First-principles data

r2SCAN+rVV10 predicts that a surface W atom (bonded to 10 W, and to Al of the adsorbate; level with the adsorbate-free surface's top heavy atom; one of 3 alike) beside reacted AlEt3 (split into C2H5Al (on W) and 2 × C2H5 (on W)) on pristine W(110) (areal coverage of 0.88 per square nanometer) (remark: other products may be lower) has a smallest bond length d(W–W) of 2.66 Å, a largest bond length d(W–W) of 3.28 Å and a W(surface)-Al(adsorbate) bond distance of 2.63 Å.